Computed values

[ωB97M-V//r2SCAN+rVV10] CF4 on fluorinated monoclinic HfO2(-111) with 18.3 F/nm², molecular adsorption, coverage 0.76 nm⁻² (remark: not checked against measurements; the surface is metastable, as it has a lower form): adsorption energy (negative if bound) = -0.30 eV
[LAK + Boltzmann transport with a constant relaxation time] AlB2-type YB2, relaxed using the r2SCAN functional (remark: the same calculation in r2SCAN missed its lab check on Hall coefficients for a constant mean free path; the mean Hall coefficient's sign depends on the scattering that is assumed): normal Hall coefficient at 295 K (low field along a, negative for n-type conduction) = 1.59 ×10⁻¹⁰ m³/C, ordinary Hall resistivity per unit field ρH/B at 295 K for weak B along c (negative for electron-like conduction) = -0.715 ×10⁻¹⁰ m³/C, low-field ordinary Hall constant at 295 K, averaged over field directions (positive if hole-like) = 0.823 ×10⁻¹⁰ m³/C
[B2GP-PLYP-D3(BJ)//ωB97X-D3(BJ)] the gas-phase dissociation CH2=C=CH2 → CH2C≡CH + H, parent molecule: allene (remark: not checked against measurements): bond strength (BDE, 0 K) = 3.77 eV
[DFT (r2SCAN)] a-In-Zn-O (cation ratio In:Zn = 1:1), O atom (neighbours Zn at 2.01 Å (which has 4 O), Zn at 2.03 Å (4 O), Zn at 2.09 Å (4 O), In at 2.24 Å (5 O); 2.35 Å from the defect) at interstitial H (charge 0; as H on metal; nearest metals Zn at 1.8 Å, Zn at 1.8 Å, Zn at 2.9 Å, Zn at 3.1 Å and In at 3.6 Å) (remark: a learned potential made the glass; this form is never the stable one in HSE06): s-orbital spin population in the atom's PAW sphere = 0.007 electrons, p component of the local spin magnetization in the PAW sphere = 0.182 electrons
[hybrid DFT (HSE06)] anatase TiO2 (I41/amd), Ni on Ti's site, in its lowest form at each charge (remark: the supercell may bias an open shell's anisotropy; not checked against measurements): lowest principal value of the force dipole tensor at defect charge q = -2, Fermi level at the top of the valence band (positive when it dilates the crystal) = 0.4 eV, median eigenvalue of Pij for q = -2 and EF = Ev (positive = lattice expansion) = 9.0 eV, highest elastic dipole principal value for the defect with charge -2, Fermi level at the top of the valence band (expansion positive) = 9.0 eV
[DD-r2SCAN] zinc-blende BAs, interstitial hydrogen, ground-state configuration in each charge state (remark: not checked against measurements): relaxation volume ΔV_rel of the -1 charge state, Fermi energy at the valence band edge = 6.6 Å³, charge-state -1 relaxation volume, Fermi level pinned to the conduction band edge = 7.6 Å³, formation energy shift per percent of tensile biaxial (001) strain, q = -1, at EF = EV = -92 meV/%, rate of change of the formation energy with uniaxial-stress tensile strain along [110], q = -1, Fermi energy at the valence band edge, lowest value over orientations = -70 meV/%, max. dE_f/dε over orientations (uniaxial stress ∥ [110], tensile ε > 0, q = -1, EF = E_VBM) = -21 meV/%
[PBEsol ΔSCF on r2SCAN+rVV10 geometries] dried a-SiO2 with strained, exposed Si atoms and 1.4 free OH groups per nm², Cl atom (in Cl5Si2; bonded to Si; one of 5 alike) of reacted Si2Cl6 (split into Cl5Si2 (on O) and Cl (on Si)), surface concentration Γ = 0.69 nm⁻² (remark: its lab check passed, but had no case like this; one small patch, and a learned potential made the glass; the surface is metastable, as it has a lower form; other products may be lower): binding energy Eb of the chlorine 2p3/2 level with respect to the vacuum level of the surface without adsorbates (calibrated to one measured line) = 205.82 eV
[B2GP-PLYP-D3(BJ)//ωB97X-D3(BJ)] gas-phase dissociative ionization e⁻ + ZnEt2(PMe3) → ZnEt(PMe3)⁺ + C2H5 + 2 e⁻ (remark: not checked against measurements): 0 K thermochemical threshold energy = 7.14 eV